{"formula": "GaB2N2P", "sg": "I-4m2", "case": "+2.4% biaxial strain in the (001) plane, other dimensions held", "xc": "DFT-LDA", "calculated band gap [eV]": 0.9}
{"formula": "monoclinic Br3 Ca1 I1 K2", "sg": "#8", "case": "+1% uniaxial strain along [010]", "xc": "MS0", "calculated band gap [eV]": 4.5}
{"formula": "orthorhombic Sc2 Si3", "sg": "#44", "case": "on the lattice of Y2Si3", "xc": "HSE06 hybrid DFT", "calculated band gap [eV]": 0.0}
{"formula": "Ru2IrAg", "sg": "Pmmm", "xc": "optB88-vdW", "calculated band gap [eV]": 0.0}
{"formula": "orthorhombic Al1 Ga1 N2", "sg": "#31", "xc": "DD-PBE0", "calculated band gap [eV]": 4.7}
{"formula": "cubic Mo3 W1", "sg": "#223", "xc": "HSEsol+SOC", "calculated band gap [eV]": 0.0}
{"formula": "tetragonal Cd4 Mg1 Se5", "sg": "#82", "xc": "B3LYP", "calculated band gap [eV]": 2.1}
{"formula": "monoclinic Pb1 S1 Se3 Zn3", "sg": "#8", "case": "on the lattice of HgZn3SSe3", "xc": "GLLB-SC", "calculated band gap [eV]": 1.3}
{"formula": "Ti2Nb5", "sg": "R-3m", "xc": "DFT (PBEsol)", "calculated band gap [eV]": 0.0}
{"formula": "orthorhombic Ga3 In2 P3 Se3", "sg": "#25", "xc": "MS0", "calculated band gap [eV]": 0.9}
{"formula": "rhombohedral Ag2 F6 Pt1", "sg": "#148", "xc": "DD-r2SCANH", "calculated band gap [eV]": 6.2}
{"formula": "monoclinic Mg1 Mo1 Se4", "sg": "#15", "case": "-3% biaxial strain in the (010) plane", "xc": "HSE06 hybrid DFT", "calculated band gap [eV]": 0.0}
{"formula": "rhombohedral CdCN2 (cadmium carbodiimide)", "sg": "#166", "xc": "HSE06 hybrid DFT", "calculated band gap [eV]": 3.6}
{"formula": "orthorhombic Mg5 S1 Se4", "sg": "#71", "case": "at 6 GPa", "xc": "DD-RSH-CAM", "calculated band gap [eV]": 3.2}
{"formula": "Fr2NaBiH2F4", "sg": "I4/mmm", "xc": "DFT (PBEsol)", "calculated band gap [eV]": 2.2}
{"formula": "monoclinic Al2 Au2 Se3 Te1", "sg": "#5", "case": "at 4 GPa", "xc": "DFT (PBEsol)", "calculated band gap [eV]": 1.0}